Computed values

We ran RPBE on r2SCAN geometries on vacancy-mediated antimony diffusion in TiSi$_{2}$ [Cmcm, orthorhombic] (on the Si site, paired with a V_Si, axes a < c < b) (remark: not checked against measurements) and found that its binding energy of the solute–vacancy pair (positive values mean binding) is 0.71 eV. We ran r2SCAN+rVV10 on the reaction Si-O + H2 → Si-H + H-O of one molecule with one Si-O bond in non-crystalline ZrSiO$_{4}$ (local environment of one typical 1.64 Å bond before the molecule approaches: 4 O around the attacked Si, 2 Si around the departing O, with a 120° bond angle at the latter) (remark: a learned potential made the glass) and found that its Bader charge on Si at the site of attack is 3.25 e and its q$_{Bader}$(leaving O) is -1.62 e.